Simulation summary

When rhombohedral Nb2B2C (R-3m, rhombohedral) (element: C, hole: whole) is calculated with r2SCAN, with a whole hole, the first inflection of the C K edge with a whole hole is 282.5 eV, the first peak of the C K edge with a whole hole is 285.2 eV, the cross-section at the first peak of the C K edge with a whole hole is 2.267 Mb and the tallest peak of the C K edge with a whole hole is 285.2 eV.